Computed values

iodine adatom on CH2CHCH2-precovered iridium (111) (2.9 × 10¹⁴ CH2CHCH2 per cm²), simulation cell of 1.03 nm² in the surface plane
functional: rev-vdW-DF2
remark: this method missed its lab check on clean surfaces
adsorption energy, with more negative values meaning stronger binding: -2.90 eV
ΔE_ads relative to the clean surface (positive = weaker adsorption): 0.22 eV

Hf(NEtMe)4 adsorbed on GaN(0001), with NH2 on three in four of the top Ga atoms and NH3 on the rest, coverage 0.95 per nm², intact
functional: r²SCAN+rVV10
remark: not checked against measurements; the slab has an unscreened polarization field
Ead (negative values indicate attraction to the surface): -0.93 eV

SiCl4 adsorbed on Si-terminated tetragonal WSi2(112) precovered with 14.5 Si per nm², 1.24 nm² cell
functional: r²SCAN+rVV10//rev-vdW-DF2
remark: the same calculation in rev-vdW-DF2 missed its lab check on clean surfaces; an adsorbed state may be short-lived; the search may have missed a lower arrangement of the layer
adsorption energy, with more negative values meaning stronger binding: -0.43 eV
ΔE_ads relative to the clean surface (positive = weaker adsorption): -0.01 eV

Co(acac)2 adsorbed on Si-terminated CoSi2(111) precovered with 4.7 I per nm², 1.49 nm² cell, acac: acetylacetonate
functional: RPBE//rev-vdW-DF2
remark: the same calculation in rev-vdW-DF2 missed its lab check on clean surfaces
adsorption energy, with more negative values meaning stronger binding: 0.53 eV

dimethylamine adsorbed on clean IrO2(110), adsorbed without dissociation, 0.83/nm²
functional: rev-vdW-DF2
remark: the same calculation in r2SCAN+rVV10 missed its lab check; the thin slab distorts
Ead (negative values indicate attraction to the surface): -2.88 eV

Al(CH3)3 adsorbed on Mo(110) precovered with 4.5 N(CH3)2 per nm², 1.12 nm² cell
functional: r²SCAN+rVV10//rev-vdW-DF2
remark: the same calculation in rev-vdW-DF2 missed its lab check on clean surfaces
adsorption energy, with more negative values meaning stronger binding: -0.51 eV

HF on Si-terminated MnP-type RhSi(011) (cell axes b < a < c) pre-covered with 10.1 F/nm², simulation cell of 1.58 nm² in the surface plane
functional: r²SCAN+rVV10//rev-vdW-DF2
remark: the same calculation in rev-vdW-DF2 missed its lab check on clean surfaces; the surface itself rearranges; the layer rearranges into a lower form than its reference; the layer has a lower arrangement that the search missed; may include a further rebuilding of the surface
adsorption energy, with more negative values meaning stronger binding: -0.51 eV
ΔE_ads relative to the clean surface (positive = weaker adsorption): -0.16 eV

H2O2 adsorbed on fluorinated bixbyite In2O3(111), with 3.4 bridging F per nm², coverage 0.56 per nm², intact
functional: RPBE-D3//r²SCAN+rVV10
remark: not checked against measurements
Ead (negative values indicate attraction to the surface): -0.97 eV

Si2Cl6 adsorbed on Ni-terminated δ-Ni2Si(100) (axes b < a < c) precovered with 3.8 Cl per nm², 1.05 nm² cell
functional: optB88-vdW//rev-vdW-DF2
remark: the same calculation in rev-vdW-DF2 missed its lab check on clean surfaces; the layer rearranges into a higher form than its reference, and a lower one may exist
adsorption energy, with more negative values meaning stronger binding: -1.42 eV
ΔE_ads relative to the clean surface (positive = weaker adsorption): -0.23 eV

Nb(CH3)3Cl2 on NbSi2(10-12) with Si termination and an Cl precoverage of 7.8 per nm², simulation cell of 1.53 nm² in the surface plane
functional: optB88-vdW//rev-vdW-DF2
remark: the same calculation in rev-vdW-DF2 missed its lab check on clean surfaces; the surface itself rearranges; an adsorbed state may be short-lived; the layer has a lower arrangement that the search missed
adsorption energy, with more negative values meaning stronger binding: -0.66 eV

O3 adsorbed on the clean InAs(110) surface, adsorbed without dissociation, 0.64/nm²
functional: ωB97M-V//r²SCAN+rVV10
remark: the same calculation in r2SCAN+rVV10 missed its lab check; at best metastable, as a reacted form is lower in r2SCAN+rVV10; a bond of the surface opens
Ead (negative values indicate attraction to the surface): -2.50 eV

TiBr4 adsorbed on Al-terminated γ-TiAl(110) precovered with 3.7 CH3CH(CH2)CH3 per nm², 1.37 nm² cell
functional: RPBE//rev-vdW-DF2
remark: the same calculation in rev-vdW-DF2 missed its lab check on clean surfaces; the surface itself rearranges; may include the slab's own magnetism; the program warned about an electronic state; an adsorbed state may be short-lived; may include a further rebuilding of the surface
adsorption energy, with more negative values meaning stronger binding: 0.14 eV

Cu(P(CH3)3)(acac) adsorbed on Al-terminated θ-CuAl2(001) precovered with 16.4 H per nm², 1.83 nm² cell, acac: acetylacetonate
functional: optB88-vdW//rev-vdW-DF2
remark: the same calculation in rev-vdW-DF2 missed its lab check on clean surfaces; the surface itself rearranges; a bond is so stretched that an adsorbate may be little more than its pieces; the layer rearranges into a higher form than its reference, and a lower one may exist; an adsorbed state may be short-lived; it may split as it lands; may include a further rebuilding of the surface
adsorption energy, with more negative values meaning stronger binding: -2.12 eV

Al(C2H5)2(acac) adsorbed on Al-terminated Ni2Al3(10-11), acac: acetylacetonate
functional: rev-vdW-DF2
remark: this method missed its lab check
adsorption energy, with more negative values meaning stronger binding: -2.77 eV
formation energy taking Al(s), CH4(g), H2O(g) and H2(g) as the reference states: 3.47 eV

atomic chlorine on the nickel/silicon-terminated NiSi(111) surface precovered with iodine at 5.2 atoms/nm², simulation cell of 1.16 nm² in the surface plane
functional: rev-vdW-DF2
remark: this method missed its lab check on clean surfaces; the layer rearranges into a higher form than its reference, and a lower one may exist
adsorption energy, with more negative values meaning stronger binding: -3.05 eV
ΔE_ads relative to the clean surface (positive = weaker adsorption): 0.79 eV

SiMe3(NHSiMe3) adsorbed on bare In0.5Ga0.5As(110), coverage 0.51 per nm², intact
functional: HSE06-D3//r²SCAN+rVV10
remark: the same calculation in r2SCAN+rVV10 missed its lab check; the alloy is an ordered stand-in
Ead (negative values indicate attraction to the surface): -1.18 eV